Within PBE0-D3(BJ)//ωB97X-D3(BJ), the reactant complex of the gas-phase protolysis Rh(cod)Cp + HBr → Rh(cod)Br + CpH (singlet; cod: 1,5-cyclooctadiene) (remark: not checked against measurements) is found to have a relative enthalpy at 298 K (vs. separated reactants) of -30.6 kJ/mol.